Task: estimate the r2SCAN result for BaZn$_2$Al$_2$ [I4/mmm, #139].
Answer: Ba 5p electron count per atom (filled states) 6.0, centroid of the occupied Ba 5p PDOS (E$_F$ = 0) -13.19 eV, Zn 3d electron count per atom (filled states) 10, centroid of the occupied Zn 3d PDOS (E$_F$ = 0) -7.29 eV, Al 3p electron count per atom (filled states) 3.0 and centroid of the occupied Al 3p PDOS (E$_F$ = 0) -2.09 eV

Q: What does r2SCAN give for ScNi8In3 [P3m1]?
A: The average Bader volume per Sc atom is 10.3 Å³, the average Bader volume per Ni atom is 12.8 Å³ and the average Bader volume per In atom is 16.3 Å³.

Q: What does r2SCAN give for NbPt$_2$Cu [I4/mmm, #139]?
A: The formation energy per atom is -0.58 eV atom⁻¹.

Q: What does r²SCAN+rVV10 give for Ca2SnGeSe4 [P2/m]?
A: The Se 4p electron count per atom (filled states) is 4.9 and the mean energy of the filled selenium 4p states measured from the valence band edge is -2.82 eV.

Task: estimate the r2SCAN result for hexagonal Laves phase HfFe$_2$.
Answer: Hf 5d electron count per atom (filled states) 3.2, centroid of the occupied Hf 5d PDOS (E$_F$ = 0) -2.41 eV, Fe 3d electron count per atom (filled states) 6.7 and centroid of the occupied Fe 3d PDOS (E$_F$ = 0) -2.53 eV

Q: What does r2SCAN give for Ca2Pt4AlGe3 [P-4m2]?
A: The Ge 4p electron count per atom (filled states) is 3.1 and the centroid of the occupied Ge 4p PDOS (E$_F$ = 0) is -3.97 eV.

Task: estimate the r²SCAN+U result for BaSrMnWO6 [F-43m].
Answer: antiferromagnetic ordering temperature 11 K, T$_{ord}$ (mean field) 19 K, Curie–Weiss θ -63 K and magnon bandwidth W 4.3 meV

Task: estimate the r2SCAN result for Y$_4$ZrIr$_5$ [P4/mmm, #123].
Answer: partial DOS of Y 4d states at E$_F$ per eV and Y atom 0.18, partial DOS of Zr 4d states at E$_F$ per eV and Zr atom 0.45 and partial DOS of Ir 5d states at E$_F$ per eV and Ir atom 0.36

Task: estimate the r2SCAN result for La$_5$Ni$_5$Zn$_2$ [C2/m, #12].
Answer: Zn 3d electron count per atom (filled states) 9.9 and centroid of the occupied Zn 3d PDOS (E$_F$ = 0) -7.39 eV

Q: What does r²SCAN+U shifted to the HSE06 gap give for NaPbVF$_6$ [P$\bar{3}$1c, #163]?
A: The refractive index perpendicular to the c axis at 589 nm is 1.58 and the refractive index along the c axis at 589 nm is 1.57.

Task: estimate the r²SCAN+rVV10 result for AlSe [R$\bar{3}$m, #166].
Answer: nearest-neighbour Al–Se distance 2.45 Å

Q: What does r²SCAN+U give for Co$_2$P$_5$O$_{16}$ [P2/c, #13]?
A: The density of states effective mass for electrons is 7.0 m0, the effective density of states in the conduction band at 300 K is 4.7e+20 per cm³, the energy difference from the first conduction band to the next with the same spin is 0.00 eV, the energy distance to the bottom of the conduction band of opposite spin is 2.42 eV, the effective hole mass is 4.1 m0 and the hole density-of-states effective mass is 4.9 m0.

Q: What does r²SCAN+U give for AlCrNbO$_6$ [P4$_2$nm, #102]?
A: The VBM offset between the two spin channels is 0.18 eV and the E$_{CBM}$(opposite spin) − E$_{CBM}$ is 1.68 eV.

Q: What does r2SCAN give for TiV$_5$Ga$_2$ [P$\bar{4}$m2, #115]?
A: The V/N is 14.4 Å3/atom.

Task: estimate the r2SCAN result for Y$_2$CoRuAl [Imm2, #44].
Answer: d(log moment)/d(log volume) 3.76 and modulus of hydrostatic compression 93.2 GPa

Task: estimate the r2SCAN result for NbNi$_9$Ga$_2$ [P4/mmm, #123].
Answer: DOS(E$_F$) 0.49 per eV per atom

Q: What does r2SCAN give for Fe$_2$NiPt [P4/mmm, #123]?
A: The V/N is 12.6 Å3/atom.

Task: estimate the r2SCAN result for MgFe$_2$Al$_9$ [P6/mmm, #191].
Answer: shear modulus G 58.5 GPa, Young's modulus 140 GPa, Poisson's coefficient ν 0.20, density ρ 3.28 g/cm³, modulus of hydrostatic compression 66.2 GPa and A$_U$ 1.7

Task: estimate the r2SCAN result for Sr$_2$Pd$_3$ZnSi$_4$ [P$\bar{4}$m2, #115].
Answer: bulk modulus 98 GPa

Q: What does r2SCAN give for U$_3$Cu$_3$Sb$_4$ [I$\bar{4}$3d, #220]?
A: The absolute value of the spin moment μ$_S$ at the U site (SOC included) is 2.45 Bohr magnetons.

Task: estimate the r2SCAN result for YNi$_5$Ge$_3$ [Pnma, #62] (remark: metallic, and in good metals electrons carry most of the heat).
Answer: Pugh's ratio B/G 2.80, longitudinal sound velocity v$_L$ 5.40 km/s, transverse sound velocity 2.65 km/s, average acoustic velocity 2.98 km/s, Θ$_D$ 371 K and minimum lattice contribution to the thermal conductivity 1.0 W/mK

Task: estimate the r²SCAN+rVV10 result for C$_{12}$H$_8$IN$_3$ [P$\bar{1}$, #2].
Answer: I 5p electron count per atom (filled states) 4.1 and mean energy of the filled iodine 5p states measured from the valence band edge -3.73 eV

Q: What does r²SCAN+U give for Sr$_2$NiF$_8$ [C2/m, #12]?
A: The density of states effective mass for electrons is 26 m0, the effective density of states in the conduction band at 300 K is 3.2e+21 per cm³, the energy separation between the two lowest conduction bands is 0.30 eV, the effective hole mass is 4.6 m0, the hole density-of-states effective mass is 12 m0 and the valence band effective density of states N$_v$ at 300 K is 1.1e+21 per cm³.

Task: estimate the r²SCAN+rVV10 result for MgAl2Te4 [I-42m].
Answer: ΔE$_{hull}$ 17 meV per atom, cohesive energy 3.43 eV atom⁻¹, density ρ 4.37 g/cm³ and E$_{form}$ (SOC) -0.662 eV atom⁻¹

Q: What does r²SCAN+rVV10 give for RbAt [Fm$\bar{3}$m, #225]?
A: The V/N is 52.1 Å3/atom.

Task: estimate the r²SCAN+rVV10 result for Rb$_2$KGdI$_6$ [C2, #5].
Answer: Gd local moment 7.01 Bohr magnetons

Task: estimate the r2SCAN result for YAu$_4$Ga$_2$Al [R$\bar{3}$m, #166].
Answer: average Bader volume per Y atom 15.3 Å³, average Bader volume per Au atom 24.0 Å³, average Bader volume per Ga atom 15.4 Å³ and average Bader volume per Al atom 6.4 Å³

Task: estimate the HSE06 result for C$_{14}$H$_{16}$N$_8$O$_4$Pt [P$\bar{1}$, #2].
Answer: calculated band-gap energy 3.38 eV

Task: estimate the r2SCAN result for Mg$_2$Co$_5$NiB$_2$ [P4/mbm, #127].
Answer: DOS(E$_F$) 0.55 per eV per atom

Task: estimate the r²SCAN+rVV10 result for Cs$_2$SrYbAs$_2$ [P$\bar{4}$m2, #115].
Answer: V/N 38.0 Å3/atom

Task: estimate the HSE06 result for Cr$_2$S$_2$IBr [Pmm2, #25].
Answer: calculated band-gap energy 1.48 eV

Task: estimate the r2SCAN result for TiFeIn$_5$ [P4/mmm, #123].
Answer: largest on-site spin moment (sphere-integrated) 2.44 Bohr magnetons